With r2SCAN+rVV10, we obtain for the band of the bend of OH bonded to Hf and Si (mixed with the torsion of OH bonded to Si; the lower in wavenumber of 2 such; one mode per cell) at the reacting site before the step O-H* + (O)2HfCl2* → (O)3HfCl* + HCl (earlier: HfCl4 binds at O-H and loses Cl as HCl, then the grafted group loses Cl as HCl to another O-H) on amorphous SiO2 with 4.1 OH/nm² (cell covering 1.5 square nanometres) (remark: one small patch, and a learned potential made the glass; less sure, as it couples to atoms that were held) a share of the named motion in the band of 57 %.
With rev-vdW-DF2//r2SCAN+rVV10, we obtain for the reaction [C5H7O2]* + HfCl4 → Cl* + [C5H7O2]HfCl3* at a full inhibitor layer of acetylacetone (enol) (bound by Hacac + OH* → C5H7O2* + H2O; 2.0 per nm²), less one molecule per cell, on amorphous TiO2 with 4.1 OH per nm² (1.46 nm² cell) (remark: not checked against measurements; from a constrained structure, not a true saddle; one patch of a glass that a learned potential made) a transition-state energy (relative to the separated reactants) of -0.80 eV and an activation barrier (from the adsorbed state) of 0.55 eV.
With harmonic transition-state theory on RPBE//rev-vdW-DF2, we obtain for the reaction BHF* → BF* + H* on Mo(321) a log10 of the forward rate constant in s⁻¹ (200 °C) of 12.4, a log10 of the forward rate constant in s⁻¹ (300 °C) of 12.5, a log10 of the forward rate constant in s⁻¹ (400 °C) of 12.6 and a log10 of the backward rate constant in s⁻¹ (300 °C, per site at unit coverages) of 7.7.
With optB88-vdW//rev-vdW-DF2, we obtain for vanadium pentafluoride (VF5) (Pnma) (remark: not checked against measurements; has imaginary modes) a harmonic enthalpy of formation at 298 K (from solid V and F2 gas at 1 bar) of -2.829 eV/atom.
Calculations on a shorted capacitor of polar (Pca21) Hf0.5Zr0.5O2 (001) between Zr-ended ZrN(111) electrodes (8 cation planes thick, ordered alloy, rock-salt ZrN strained to fit the film, abrupt single-domain model, polarization counted from cubic fluorite) with TASK on r2SCAN+rVV10 geometries (remark: not checked against measurements; the electrode is strained by up to 6.7%; a band edge is near the Fermi level in r2SCAN+rVV10, so carriers may spill into the film) yield an out-of-plane electric field in the film (negative if it opposes the polarization) of -5.5 MV/cm.
With PBEsol on HSE06 geometries, we obtain for the (F_i–H_i) defect complex in monoclinic hafnium oxide (charge -1, spin 1/2, about C1 symmetry, nucleus: Hf with 7 O at 2.04 to 2.25 Å, 3.52 Å from the atom with the most spin) (remark: hardly checked against measurements for such a metal; this charge is never the stable one; the orbital term is left out, and may be large; the isotropic part lacks core polarization) an isotropic ¹⁷⁷Hf hyperfine coupling a of 10.6 MHz and an axial ¹⁷⁷Hf hyperfine coupling b (A∥ = a + 2b) of -0.47 MHz.
Calculations on CH2NCH2 adsorbed on the (111) facet of NiSi2 with Si as the terminating layer with r2SCAN+rVV10//rev-vdW-DF2 (remark: the same calculation in rev-vdW-DF2 missed its lab check) yield a formation energy (against CH4(g), NH3(g) and H2(g)) of 2.41 eV.
Calculations on Ge-alloyed polar Pca2₁ Hf0.5Zr0.5O2 with Ge on 6.25% of cation sites (in-plane lattice fixed to the polar phase's (001) plane at -3% biaxial strain, most stable orientation of this phase, one Hf15Zr15Ge2O64 special quasirandom structure) with r2SCAN meta-GGA (remark: not checked against measurements) yield an energy relative to the polar Pca21 film of -48.4 meV per formula unit.
Calculations on Hf0.5Zr0.5O2 in the antipolar Pbca structure with a cation-site Ce doping level of 9.38% (no applied stress, one SQS realization with cell contents Zr15Hf14Ce3O64) with HSE06 on r2SCAN+rVV10 geometries (remark: not checked against measurements) yield a highest filled level relative to the polar Pca21 phase's (aligned at the anions) of -0.11 eV and a lowest empty level relative to the polar Pca21 phase's (aligned at the anions) of 0.01 eV.
With rev-vdW-DF2, we obtain for the reaction SiCl3I* → SiCl2I* + Cl* on Si-terminated HfSi(210) (axes b < c < a) (remark: this method missed its lab check; an adsorbate has partly split; it probably has a faster way to split; no saddle was found on the path) an energy of the proposed path's top above the adsorbed reactant of 0.02 eV.
Calculations on a Ga atom (bonded to 4 O; 3.97 Å from the defect) at an O vacancy (charge 0; the missing O was bonded to 2 In and 1 Ga; nearest metals In at 1.9 Å, In at 1.9 Å, Ga at 3.0 Å, In at 3.1 Å and Ga at 3.5 Å) in InGaZnO4 (amorphous) with r2SCAN meta-GGA (remark: such values missed their lab check; a learned potential made the glass; the sign means little, as η is near 1) yield a quadrupole coupling C_Q of ⁷¹Ga of -14.7 MHz and a field-gradient asymmetry η of 0.99.
Calculations on Ta adatom on a free-standing 1H-WSe2 monolayer with a V_Se2 column vacancy (top and bottom Se of the same column missing) with r2SCAN+rVV10 (remark: this method missed its lab check) yield a binding energy (at its deepest site, against the free atom, positive if bound) of 6.03 eV, an energy relative to the free atom (at the transition state for passing through) of -3.87 eV, an energy relative to bulk Ta (at its deepest site) of 2.27 eV, an energy relative to bulk Ta (at the transition state for passing through) of 4.43 eV, an energy relative to an adatom on the pristine sheet (at its deepest site) of -4.04 eV and an energy relative to an adatom on the pristine sheet (at the transition state for passing through) of -1.89 eV.
Calculations on gaseous Ge(iPr)Cl3⁻ (doublet, anion of: trichloro(isopropyl)germane) with ωB97X-D3(BJ) yield a Hirshfeld charge on the Ge atom of 0.23 e, a Hirshfeld charge on the isopropyl ligand of -0.23 e, a least positive Hirshfeld charge on one Cl atom of -0.38 e, a most positive Hirshfeld charge on one Cl atom of -0.27 e, a Hirshfeld spin population on the Ge atom of 0.47 and a Hirshfeld spin population on the isopropyl ligand of 0.08.
With LAK, we obtain for a-HfO2 sandwiched between two Ru(0001) electrodes (interface no. 2) (remark: one small model of the interface; the same calculation in HSE06 failed its lab check) an electron barrier from the Fermi level to the oxide's CBM of 2.25 eV.
With ωB97M-V//ωB97X-D3(BJ), we obtain for the dissociation of CHFBr⁻ into CFBr and H⁻ in the gas phase (remark: not checked against measurements) a dissociation energy at 0 K of 3.82 eV.
With r2SCAN meta-GGA, we obtain for a Ga atom (neighbours O at 1.85, 1.86 and 1.87 Å; nearest metal In at 3.02 Å; 1.77 Å from the defect) with the most spin in its sphere at an O vacancy holding one H (charge 0; as H on metal; the missing O was bonded to 3 Ga; nearest metals Ga at 1.8 Å, In at 2.0 Å, Ga at 2.7 Å, Ga at 3.3 Å and Ga at 3.4 Å) in amorphous ternary oxide containing indium and gallium in a mole ratio of 1 to 1 (remark: not checked against measurements; a learned potential made the glass; this method's Ga and In couplings were 30 to 70% too small in two measured radicals; the isotropic part lacks core polarization; this form is never the stable one in HSE06) an isotropic ⁶⁹Ga hyperfine coupling of 1492 MHz, a principal ⁶⁹Ga hyperfine value (smallest in size) of 1424 MHz, a principal ⁶⁹Ga hyperfine value (middle in size) of 1426 MHz and a principal ⁶⁹Ga hyperfine value (largest in size) of 1625 MHz.
Calculations on subsurface interstitial N under the Ru(0001) surface (the most weakly bound atom of an adsorbed layer of 10.5 N atoms/nm² (6 per cell), with the others left on the surface, most stable site up to 2.15 Å deep) with BEEF-vdW on rescaled rev-vdW-DF2 geometries (remark: the same calculation in rev-vdW-DF2 missed its lab check on pure metals; reference state: metastable, as a structure with two adatoms bonded lies lower) yield an energy relative to N on the surface of 0.48 eV.
Calculations on the B_Ga defect in gallium nitride (GaN) (charge +1, spin 1/2, about C3v symmetry, nucleus: Ga with 4 N at 1.93 to 1.94 Å, 1.93 Å from the atom with the most spin, mean of 3 alike) with HSE06 hybrid DFT (remark: the isotropic part lacks core polarization) yield an isotropic ⁶⁹Ga hyperfine coupling a of -97.7 MHz and an axial ⁶⁹Ga hyperfine coupling b (A∥ = a + 2b) of -0.60 MHz.
Calculations on a free-standing (001) film of 6 cation layers cut from polar orthorhombic (Pca21) Hf0.5Zr0.5O2 (polar axis c, Hf and Zr in alternate planes, 1×2 cell, with 2 × (OH⁻ added on the positive face and H⁺ added on the negative face) per 53 Å² cell) with r2SCAN+rVV10 (remark: not checked against measurements) yield a mean bond length of OH bound to 2 cations (at the polarization's negative face) of 2.25 Å and a mean Bader charge of OH bound to 2 cations (at the polarization's negative face) of -0.72 e.
With CCSD(T)//ωB97X-D3(BJ), we obtain for the appearance of F⁺ from gaseous AsF4 under electron impact (co-products: AsF3 + 2 e⁻) (remark: not checked against measurements) a thermochemical threshold energy at 0 K of 18.78 eV.
Calculations on a free-standing 0.18 nm thick (010) film of Ni2Si (Pnma) (1 atomic layer) with PBEsol on rescaled r2SCAN geometries yield a density of states at the Fermi level of 0.770 states/(eV atom).
Calculations on a surface N atom (bonded to 5 Ti, and to Si of the adsorbate; level with the adsorbate-free surface's top heavy atom) beside intact adsorbed trisilylamine on bare TiN(100) (coverage 0.86 per nm²) with r2SCAN ΔSCF on r2SCAN+rVV10 geometries (remark: its lab check passed, but had no case like this; at best metastable, as a reacted form is lower) yield a core-level N 1s binding energy (from the Fermi level, calibrated to one measured line) of 397.49 eV, a core-level N 1s binding-energy shift (relative to the substrate's own line) of 0.28 eV, an initial-state part of the N 1s shift (relative to the substrate's own line) of -0.01 eV and a final-state (screening) part of the N 1s shift (relative to the substrate's own line) of 0.29 eV.
With PBEsol on r2SCAN+rVV10 geometries, we obtain for a shorted capacitor of wurtzite Al0.67Sc0.33N (0001) between Pt(111) electrodes (8 cation planes thick, ordered alloy with zigzag chains of the rarer cation, fcc Pt strained to fit the film, abrupt single-domain model, with Al in place of all the outermost cations at its top interface, at the bottom electrode) (remark: the same calculation in r2SCAN+rVV10 missed its lab check; includes any change in the interface's bonding) a change in the electron barrier on polarization switching (pointing away from the electrode minus toward it) of -0.41 eV.
With HSE06 on r2SCAN geometries, we obtain for an ordered substitutional alloy with Sn occupying 1/16 of the C sites in carbon (C) (Fd-3m) (neutral C15Sn supercell, space group F-43m, uniaxial tension along [111], all other stress components relaxed) (remark: not checked against measurements; earlier instabilities weren't tested) an ideal tensile strength (estimated at r2SCAN's peak strain) of 23.1 GPa.